Ti(CH3)Cl3* → Ti(CH2)Cl3* + H* on N/Ti-terminated TiN(100)
functional: rev-vdW-DF2
C-H distance in the transition state (breaking bond): 1.72 Å
magnitude of the transition state's imaginary frequency (rigid slab): 937 cm-1
net Bader charge on the adsorbate in the transition state: -0.79 e
zero-point correction to the forward barrier: -0.13 eV

cyclo[C(CH2CH3)CHCH(O)CHCHCH]_ad + O_ad → cyclo[C(CHCH3)CHCH(O)CHCHCH]_ad + OH_ad on the (111) surface of Mo
functional: rev-vdW-DF2
C-H distance in the transition state (breaking bond): 1.48 Å
H-O distance in the transition state (forming bond): 1.25 Å
magnitude of the transition state's imaginary frequency (rigid slab): 1419 cm-1
net Bader charge on the adsorbate in the transition state: -2.47 e
zero-point correction to the forward barrier: -0.10 eV

surface decomposition of CH2OH* to CHOH* + H* on the Si termination of tetragonal-phase MoSi2(112)
functional: rev-vdW-DF2
remark: the barrier may be too low, as DFT didn't follow the whole path
C-H distance in the transition state (breaking bond): 1.76 Å
magnitude of the transition state's imaginary frequency (rigid slab): 696 cm-1
net Bader charge on the adsorbate in the transition state: -0.96 e
zero-point correction to the forward barrier: -0.15 eV

CH3O(a) → HCHO(a) + H(a) on the Al-terminated (110) face of Al3Ta
functional: rev-vdW-DF2
C-H distance in the transition state (breaking bond): 1.49 Å
magnitude of the transition state's imaginary frequency (rigid slab): 846 cm-1
net Bader charge on the adsorbate in the transition state: -1.68 e
zero-point correction to the forward barrier: -0.17 eV

CH2CHCH2* + O* → CH2CCH2* + OH* step on the (0001) surface of Ru
functional: rev-vdW-DF2
C-H distance in the transition state (breaking bond): 1.51 Å
H-O distance in the transition state (forming bond): 1.24 Å
magnitude of the transition state's imaginary frequency (rigid slab): 1494 cm-1
net Bader charge on the adsorbate in the transition state: -1.05 e
zero-point correction to the forward barrier: -0.09 eV

EtCp(ads) → cyclo[C(CHCH3)CHCHCHCH](ads) + H(ads) on Ir(211)
functional: rev-vdW-DF2
remark: the barrier may be too low, as DFT didn't follow the whole path
C-H distance in the transition state (breaking bond): 1.72 Å
magnitude of the transition state's imaginary frequency (rigid slab): 175 cm-1
net Bader charge on the adsorbate in the transition state: -0.04 e
zero-point correction to the forward barrier: -0.15 eV

CoSi2(110), Co/Si-terminated: cyclo[CH2CH2CH2CH2CH]* → cyclo[CH2CH2CH2CHCH]* + H*
functional: rev-vdW-DF2
C-H distance in the transition state (breaking bond): 1.55 Å
magnitude of the transition state's imaginary frequency (rigid slab): 728 cm-1
net Bader charge on the adsorbate in the transition state: -0.26 e
zero-point correction to the forward barrier: -0.12 eV

cyclo[C(CH2)CHCHCHCH]_ad + O_ad → cyclo[C(CH2)CCHCHCH]_ad + OH_ad on the (111) surface of Pt
functional: rev-vdW-DF2
C-H distance in the transition state (breaking bond): 1.50 Å
H-O distance in the transition state (forming bond): 1.16 Å
magnitude of the transition state's imaginary frequency (rigid slab): 1005 cm-1
net Bader charge on the adsorbate in the transition state: -0.49 e
zero-point correction to the forward barrier: -0.15 eV

the reaction CH3CH2CHC* → CH3CHCHC* + H* on Ni(111)
functional: rev-vdW-DF2
C-H distance in the transition state (breaking bond): 1.50 Å
magnitude of the transition state's imaginary frequency (rigid slab): 941 cm-1
net Bader charge on the adsorbate in the transition state: -0.50 e
zero-point correction to the forward barrier: -0.16 eV

*CH2CCH2 → *CH2CCH + *H on theta-CuAl2(001) (Al-terminated)
functional: rev-vdW-DF2
remark: the surface itself rearranges
C-H distance in the transition state (breaking bond): 1.62 Å
magnitude of the transition state's imaginary frequency (rigid slab): 934 cm-1
net Bader charge on the adsorbate in the transition state: -2.48 e
zero-point correction to the forward barrier: -0.19 eV

CH2CH(a) → CH2C(a) + H(a) on the Si-terminated (110) face of Mo5Si3
functional: rev-vdW-DF2
remark: the barrier may be too low, as DFT didn't follow the whole path
C-H distance in the transition state (breaking bond): 1.63 Å
magnitude of the transition state's imaginary frequency (rigid slab): 850 cm-1
net Bader charge on the adsorbate in the transition state: -1.30 e
zero-point correction to the forward barrier: -0.15 eV

the reaction cyclo[C(CHCH2)CHCHCHCH]* + O* → cyclo[C(CHCH)CHCHCHCH]* + OH* on Rh(211)
functional: rev-vdW-DF2
C-H distance in the transition state (breaking bond): 1.40 Å
H-O distance in the transition state (forming bond): 1.21 Å
magnitude of the transition state's imaginary frequency (rigid slab): 1398 cm-1
net Bader charge on the adsorbate in the transition state: -0.89 e
zero-point correction to the forward barrier: -0.19 eV

CH3CHCH* + O* → CH3CHC* + OH* step on the (0001) surface of Co
functional: rev-vdW-DF2
C-H distance in the transition state (breaking bond): 1.41 Å
H-O distance in the transition state (forming bond): 1.31 Å
magnitude of the transition state's imaginary frequency (rigid slab): 1492 cm-1
net Bader charge on the adsorbate in the transition state: -1.18 e
zero-point correction to the forward barrier: -0.12 eV

CH3O* → HCHO* + H* on Co/Si-terminated CoSi(100)
functional: rev-vdW-DF2
C-H distance in the transition state (breaking bond): 1.65 Å
magnitude of the transition state's imaginary frequency (rigid slab): 745 cm-1
net Bader charge on the adsorbate in the transition state: -0.96 e
zero-point correction to the forward barrier: -0.15 eV

elementary step CH2C* → CHC* + H* on the Si-terminated (210) surface of TiSi (cell with b < c < a)
functional: rev-vdW-DF2
C-H distance in the transition state (breaking bond): 1.56 Å
magnitude of the transition state's imaginary frequency (rigid slab): 917 cm-1
net Bader charge on the adsorbate in the transition state: -1.70 e
zero-point correction to the forward barrier: -0.15 eV

HCHO(a) → HCO(a) + H(a) on the Al-terminated (100) face of RuAl
functional: rev-vdW-DF2
C-H distance in the transition state (breaking bond): 1.90 Å
magnitude of the transition state's imaginary frequency (rigid slab): 468 cm-1
net Bader charge on the adsorbate in the transition state: -1.66 e
zero-point correction to the forward barrier: -0.15 eV